DFT results

| formula | symmetry | system | functional | result |
|---|---|---|---|---|
| MoRh$_2$ (210) surface | Pnma | - | DFT-r2SCAN | surface energy σ 2.8 J/m² |
| Sr$_5$Tl$_3$ | I4/mcm | - | DFT-r2SCAN | modulus of rigidity 11 GPa; elastic modulus (E) 29 GPa |
| Sb4As3Te | Pm | - | r2SCAN+rVV10 | enthalpy of formation 0.0 eV atom⁻¹ |
| VSi$_2$O$_6$ (110) surface | C2/c | - | r2SCAN+U | ΔE$_{ads}$(H$_2$O) at a metal/metalloid cation site -1.00 eV; ΔE$_{ads}$(NH$_3$) at a metal/metalloid cation site -1.08 eV; cation-site adsorption energy of H$_2$O relative to that of NH$_3$ 0.09 eV |
| Mg$_8$PdPt$_2$ (100) surface | Immm | - | DFT-r2SCAN | surface energy σ 1.1 J/m² |
| Ta$_5$Ga$_2$C$_3$ (01$\bar{1}$2) surface | R$\bar{3}$m | slab: large | DFT-r2SCAN | meta-GGA (r2SCAN) adsorption energy for *O -1.731 eV |
| CuAgAu$_2$ (102) surface | P4/mmm | - | RPBE | OH adsorption energy (RPBE) 0.59 eV |
| LaZrTa$_3$O$_{11}$ (10$\bar{1}$0) surface | P6$_3$22 | - | r2SCAN+rVV10 | semilocal ionization energy 7.83 eV; electron affinity at the semilocal level 3.60 eV |
| FeGa$_2$F$_9$ | P$\bar{3}$c1 | - | HSEsol | highest magnetic moment on any atom 4.12 Bohr magnetons; volume magnetization μ$_{0M}$ 0.00 T; energy of the lowest non-ferromagnetic order relative to the ferromagnetic state -2 meV per magnetic atom |
| La6UO12 | R-3 | - | DD-r2SCANH with spin-orbit coupling | DD-r²SCANH direct–fundamental gap difference E$_g$,dir − E$_g$ 0.02 eV |
| ilmenite-type ZnTiO$_3$ | - | - | TASK | computed difference between the minimum direct gap and the fundamental gap with the TASK functional 0.03 eV |
| Ba$_3$SrCr$_4$(PO$_4$)$_8$ | C2/m | - | r2SCAN+U | volumetric mass density 3.89 g/cm^3; energy relative to competing phases 14 meV atom⁻¹ |